{"formula": "TiNb2Cu", "sg": "P4mm", "xc": "rev-vdW-DF2", "near-Fermi-level density of states (DOS, window half-width ≈ 0.4 eV) [states/eV per atom]": 1.014}
{"formula": "Sc4SiTe3", "sg": "I4/mmm", "case": "P substituting for Te (site 1 of 2), 1 in 15", "xc": "r2SCAN meta-GGA", "near-Fermi-level density of states (DOS, window half-width ≈ 0.4 eV) [states/eV per atom]": 0.430}
{"formula": "Au3Ag4Sn2", "sg": "C2/m", "xc": "DFT (PBEsol)", "near-Fermi-level density of states (DOS, window half-width ≈ 0.4 eV) [states/eV per atom]": 0.308}
{"formula": "MgHf2Ga9", "sg": "P4/mmm", "case": "Ta_Hf defect, substituted fraction x = 1/8", "xc": "HSE06 hybrid DFT", "near-Fermi-level density of states (DOS, window half-width ≈ 0.4 eV) [states/eV per atom]": 0.342}